1. BaNaSbS<sub>3</sub> (P2<sub>1</sub>/c), conduction-band electrons: r2SCAN + spin-orbit coupling S (300 K, doping 1e+18 cm⁻³) -554 μV K⁻¹, S (300 K, doping 1e+19 cm⁻³) -356 μV K⁻¹, S (300 K, doping 1e+20 cm⁻³) -164 μV K⁻¹, S (300 K, doping 1e+21 cm⁻³) -43 μV K⁻¹